Calculated properties

Compound & Space group & System & Functional & Calculated band gap [eV] & experimental value \\
\hline
Ni2PtAl3 intermetallic & Cmmm & lattice parameters set to Ru2PtAl3 values & r2SCAN+rVV10 & 0.00 & - \\
molybdenum mononitride (MoN) & I4/mmm & lattice parameters set to CrN values & PBEsol+DMFT & 0.00 & unstrained MoN (phase not stated): band gap = 0 eV (a metal, no gap) \\
discandium carbide (Sc2C) & P-3m1 & ε_biax = -2.25% in the (0001) plane & DFT-LDA & 0.00 & - \\
palladium platinum silicide PdPt3Si4 & Cc & - & HSE06 hybrid DFT & 0.00 & - \\